First-principles data

* cubic NbPtCu₄ in F-43m, neutral copper vacancy (VCu), supercell size: 24 atoms, reference: pure elements: AM05 (remark: doubtful: it includes the strain energy of another functional's geometry) E_form 1.21 eV